Computed values

r²SCAN+rVV10 gives Al2 Bi3 Na3 (Cmcm) a volume of 29.2 Å³/atom. r²SCAN predicts that P1 Ti2 (P-62m) has a volume of 14.7 Å³/atom. r²SCAN predicts that Ca1 Ir1 P1 (I41md) has a volume of 19.1 Å³/atom. GGA-PBE gives S6 Ta2 Zr1 (P-31m) a volume of 23.1 Å³/atom.